Calculations on orthorhombic Au3PdSr2Ge4 in I212121 with DFT-r2SCAN yield a mean atomic volume of 21.0 Å³/atom. With SevenNet-0 (machine-learned potential), we obtain for orthorhombic MoW2O9 in Cmmm a lowest zone-centre optic mode frequency (negative when imaginary) of -226.2 cm⁻¹.